Computed values

With MACE-MPA-0 (machine-learned potential), we obtain for BaIn₂O₂ (I4₁/amd, No. 141) (remark: without LO-TO splitting) a maximum zone-center phonon frequency (no LO-TO splitting) of 435 cm-1.
Calculations on LiO₂Cl (Cmcm, No. 63) (at 2 GPa) with BEEF-vdW (remark: without LO-TO splitting) yield a maximum zone-center phonon frequency (no LO-TO splitting) of 805 cm-1.
With PET-MAD-S 1.6 (machine-learned potential), we obtain for NiAs-type SnCu (+2% biaxial strain in the (0001) plane) (remark: without LO-TO splitting) a maximum zone-center phonon frequency (no LO-TO splitting) of 235 cm-1.
Calculations on MgRuGe2O6 (C2/m) with GGA-PBEsol (remark: without LO-TO splitting) yield a maximum zone-center phonon frequency (no LO-TO splitting) of 708 cm-1.
Calculations on SrPd₂P₂ (P4/mmm, No. 123) with HSE (remark: without LO-TO splitting) yield a maximum zone-center phonon frequency (no LO-TO splitting) of 319 cm-1.
With GGA-PBEsol, we obtain for KAgTiF6 (P312) (remark: without LO-TO splitting) a maximum zone-center phonon frequency (no LO-TO splitting) of 575 cm-1.
Calculations on K₂ZnGeCl₆ (R3, No. 146) (+1.5% biaxial strain in the (10-10) plane) with HSE (remark: without LO-TO splitting) yield a maximum zone-center phonon frequency (no LO-TO splitting) of 346 cm-1.
With GGA-PBEsol, we obtain for L12 MnPt3 (Pm-3m) (-1% biaxial strain in the (111) plane) (remark: without LO-TO splitting) a maximum zone-center phonon frequency (no LO-TO splitting) of 219 cm-1.